Calculated properties

[r2SCAN+rVV10] HBr/Si(100) at a coverage of 3.4 HBr per nm², starting from the clean p(2×2) buckled-dimer surface, 1.18 nm² cell (remark: from a provisional projection): ICOHP_avg,before of retained Si–Si back bonds for surface Si that ends up bonded to 1 added Br = -5.75 eV, average back-bond ICOHP to Si after surface modification (unbroken bonds, surface Si with 1 added Br) = -5.33 eV